Computed values

[HSE] monoclinic sodium lithium gallium bromide NaLiGaBr3 [P21/m, #11]: theoretical Eg = 3.98 eV
[HSE] monoclinic VP4O12 [C2/c, #15]: theoretical Eg = 2.90 eV
[HSE] monoclinic silver zinc fluoride Ag4Zn2F9 [C2/c, #15]: theoretical Eg = 0.00 eV
[r2SCAN+rVV10] K2AgNbS4 [Fddd]: theoretical Eg = 1.90 eV